First-principles data

1. WMoSi4 (space group C2/m): DFT (r2SCAN) average Bader volume of W 15.2 Å3, average Bader volume of Mo 14.3 Å3, average Bader volume of Si 12.7 Å3